Calculated properties

| Formula | Case | Method | Remark | Effective coordination number averaged over Mg sites | Mean Mg–ligand bond length [angstrom] | avg. Mg partial charge (Bader) [e] | Closest Mg-to-O-vacancy distance [angstrom] | Mean Δ(bond vector) far from dopants [angstrom] |
|---|---|---|---|---|---|---|---|---|
| isolated slab with 6 metal-atom layers built from bulk ferroelectric Pca21 HfO2 in the (100) orientation | polar axis c, 1×2 cell, bare, doped with 1 Mg for Hf and 1 O vacancy per 51 Å² cell, dopants in the outermost cation layer | r2SCAN+rVV10 | not checked against measurements; the doped film is only metastable | 3.7 | 1.931 | 1.67 | 2.90 | 0.01 |